| Compound | Space group | System | Method | Result |
|---|---|---|---|---|
| monoclinic In2Ga4PSb3As2 | Pm | - | DFT (PBE) | ρ 5.170 g/cm3; mean nearest-neighbor separation 2.565 Å; cell parameter a 7.471 Å; cell parameter along the b axis 4.303 Å; cell length c 10.54 Å; ∠(a, c) of the conventional cell 90.17 deg |
| cubic CaLaCd2 | Fm-3m | (110) slab, 5.4 Å thin film | PBE+D4 | electronic DOS in a window of about ±0.2 eV centered on the Fermi energy 0.698 states/eV per atom |